DFT results

| Formula | Symmetry | Case | Method | Result |
|---|---|---|---|---|
| orthorhombic NiMgGe3 | Cmmm | - | r²SCAN | imaginary part of the interband dielectric function at 0.5 eV 48; imaginary part of the interband dielectric function at 0.75 eV 44; imaginary part of the interband dielectric function at 1 eV 30; imaginary part of the interband dielectric function at 1.25 eV 24; imaginary part of the interband dielectric function at 1.5 eV 23; imaginary part of the interband dielectric function at 2 eV 21 |
| orthorhombic Ga5AuMg6 | Cmmm | - | r²SCAN | electronic DOS at the Fermi energy 0.30 per eV per atom |
| triclinic Al8PdRh2 | P-1 | - | r²SCAN | first-neighbor distance r(Al–Al) 2.44 angstrom; Rh–Al nearest-neighbor distance 2.51 angstrom; Pd–Al nearest-neighbor distance 2.58 angstrom |
| monoclinic IrBiCa2O6 | P21/c | - | r²SCAN | magnetic moment 0.00 μB per atom |
| cubic AuPdSrBa | F-43m | - | r²SCAN | mean Bader atomic volume of barium 26.1 Å³; mean Bader atomic volume of strontium 20.1 Å³; mean Bader atomic volume of palladium 33.4 Å³; mean Bader atomic volume of gold 34.5 Å³ |
| Li3BaSr2BiSb2 | Amm2 | 121Sb Mössbauer spectrum | r2SCAN+rVV10 | isomer shift at Sb nuclei (InSb standard) 1.41 mm/s; antimony nuclear quadrupole coupling e²Qq 3.11 mm/s; Vzz(Sb) -7.10 ×10²¹ V/m²; asymmetry parameter η of the Sb EFG tensor 0.49 |
| tetragonal BiPtCa2 | P4/mmm | - | r2SCAN+rVV10 | ⟨q_Bader⟩(Ca) 1.35 e; ⟨q_Bader⟩(Pt) -1.65 e; ⟨q_Bader⟩(Bi) -1.05 e |
| monoclinic AuPt2Pd5 | C2/m | - | r²SCAN | site-projected magnetic moment of Pt 0.20 Bohr magnetons; site-projected magnetic moment of Au 0.04 Bohr magnetons |
| hexagonal IrLaSb | P-62m | 121Sb Mössbauer parameters | r²SCAN | isomer shift at Sb nuclei (InSb standard) 0.91 mm/s; antimony nuclear quadrupole coupling e²Qq -5.54 mm/s; Vzz(Sb) 12.6 ×10²¹ V/m²; asymmetry parameter η of the Sb EFG tensor 0.22 |
| Ti2NiRh2 | Cmc21 | - | r²SCAN | ħω_p (intraband, unscreened) 2.09 eV; smallest eigenvalue of the unscreened plasma frequency tensor 1.90 eV; energy of the lowest-lying plasmon 12.56 eV; solar absorptance of an opaque sample 40 %; daylight transmission at 10 nm thickness 15 %; hyperbolic window width 0.00 eV |
| tetragonal CdLa5Si2 | I4/mcm | - | r²SCAN | Drude plasma frequency 1.86 eV; rms electron group velocity at EF 2.12 ×10⁵ m/s; ρ·λ 32.2 ×10⁻¹⁶ Ω m²; smallest principal plasma frequency 1.79 eV; Drude plasma energy (maximum over directions) 2.01 eV; electrical resistivity times electron mean free path (ρ·λ) for transport along the best axis 29.3 ×10⁻¹⁶ Ω m² |
| orthorhombic Ru2HoSiC | Cmcm | - | r²SCAN | electronic DOS at the Fermi energy 0.44 per eV per atom |